Simulation summary

## TlPbCuAs2S5 (P-1), no spin
r²SCANh results
calculated band gap: 2.08 eV

## Ti2NbAl5 (I4/mmm, #139)
r²SCAN results
density: 4.23 g/cm³
energy above competing phases: 29 meV/atom
cohesive energy: 4.65 eV/atom
states at Fermi level: 0.61 per eV per atom

## Ba3Sn2 (P4/mbm, #127), temperature: 300
Boltzmann equation in r²SCAN results
mean width of the phonons, as a share of their frequency, at 300 K by the Boltzmann equation in r2SCAN: 2.10 %
share of the lattice thermal conductivity that is tunnelling between modes at 300 K by the Boltzmann equation in r2SCAN: 8.00 %

## BaNd2ZnS5 (I4/mcm, #140)
r²SCAN results
lattice thermal conductivity in its best direction at 300 K by the Boltzmann equation in r2SCAN: 1.42 W/(m K)

## CuZr4S8 (F-43m)
r²SCAN results
volume: 21.8 Å³/atom

## ordered Mg0.2Cd0.8S(210) surface (I-4, #82)
r²SCAN+rVV10 results
surface energy: 0.62 J/m2

## MgHgSn2As4 (I-4, #82)
r²SCAN with the gap of HSE06, with independent particles results
film's extinction coefficient k at 193 nm: 2.17
film's refractive index n at 193 nm: 1.43
thickness for an optical density of 3 at 193 nm: 50 nm

## Pr3SbTe2 (C2/m, #12)
r²SCAN+rVV10 results
contrast of the reflectance between polarisations at 633 nm: 1 points
redness a* less yellowness b*: 2.6

## NaNi2IO6 (R-3, #148), temperature: 300
r²SCAN+U results
remark: without scattering by spins
lattice thermal conductivity in its best direction at 300 K by the Boltzmann equation in r2SCAN+U: 11.89 W/(m K)
mean lattice thermal conductivity with one isotope of each element at 300 K by the Boltzmann equation in r2SCAN+U: 8.34 W/(m K)
lattice thermal conductivity along a at 300 K by the Boltzmann equation in r2SCAN+U: 11.89 W/(m K)
lattice thermal conductivity along b at 300 K by the Boltzmann equation in r2SCAN+U: 11.89 W/(m K)
lattice thermal conductivity along c at 300 K by the Boltzmann equation in r2SCAN+U: 1.08 W/(m K)

## aluminum diboride (P6/mmm, #191)
PBEsol results
volume: 8.5 Å³/atom

## chromium dinitride (P6_3/mmc, #194)
HSE06, on the structure from r²SCAN results
electronic permittivity in HSE06: 25.00

## CaFeGe2O6 (C2/c, #15)
r²SCAN+U results
shear modulus: 42 GPa
Young's modulus: 111 GPa

## Mn3Os13 (Amm2, #38)
r²SCAN results
largest atomic moment: 3.23 μB
magnetisation: 0.10 T
size of the spin polarisation at Fermi level: 9 %
lead of parallel spins over the best other order: -138 meV per magnetic atom

## LuTiTaO6 (P2_1/c, #14), temperature: 300
Boltzmann equation in the hybrid HSE06 results
mean lattice thermal conductivity at 300 K by the Boltzmann equation in HSE06: 3.02 W/(m K)
lattice thermal conductivity in its worst direction at 300 K by the Boltzmann equation in HSE06: 2.38 W/(m K)
ratio of the best direction's lattice thermal conductivity to the worst's at 300 K by the Boltzmann equation in HSE06: 1.69
mean width of the phonons, as a share of their frequency, at 300 K by the Boltzmann equation in HSE06: 2.12 %
share of the lattice thermal conductivity that is tunnelling between modes at 300 K by the Boltzmann equation in HSE06: 17.22 %

## KAlTe2 (I4/mcm), (110) surface
r²SCAN+rVV10 results
surface energy: 0.30 J/m2

## CuSbAs2 (I-42d)
r²SCAN results
formation energy: 0.04 eV/atom

## Ca2ZnGe3 (P6/mmm, #191)
r²SCAN results
volume: 22.1 Å³/atom

## Be2GeSiN4 (I-4, #82)
r²SCAN+rVV10 results
shear modulus: 171 GPa
Young's modulus: 409 GPa

## Pt3Cd2 (P4/m, #83)
r²SCAN results
spin polarisation of the current, negative for the minority spin: 0.00 %
lowest plasma frequency of any direction: 4.30 eV
highest plasma frequency of any direction: 4.64 eV
resistivity times mean free path: 15.0 10⁻¹⁶ Ω m²
resistivity times mean free path, along the best axis: 13.5 10⁻¹⁶ Ω m²
resistivity times mean free path, along the worst axis: 16.0 10⁻¹⁶ Ω m²

## Pb4TiO6 (Cc, #9)
r²SCAN results
formation energy: -1.74 eV/atom

## aluminum tantalate (C2/m, #12)
r²SCAN0 results
formation energy: -3.26 eV/atom

## CuAu-ordered GaAlAs2 (P-4m2)
r²SCANh results
formation energy: -0.56 eV/atom

## Ba2Cu3O5 (Cmmm)
Boltzmann equation in the hybrid HSE06 results
remark: without scattering by spins
ratio of the best direction's lattice thermal conductivity to the worst's at 300 K by the Boltzmann equation in HSE06: 2.15
lattice thermal conductivity in its worst direction at 300 K by the Boltzmann equation in HSE06: 3.15 W/(m K)
mean lattice thermal conductivity at 300 K by the Boltzmann equation in HSE06: 5.00 W/(m K)
mean lattice thermal conductivity in HSE06 at 300 K in grains of 50 nm: 3.2 W/(m K)

## Zn3In2Te6 (R3, #146)
derived from AMSET without the carriers' screening of phonons (r²SCAN's bands fitted to HSE06's, with spin-orbit coupling), and from the phonons' Boltzmann equation (r²SCAN+rVV10) results
peak figure of merit with electrons at 900 K for the lattice scaled from 300 K: 0.492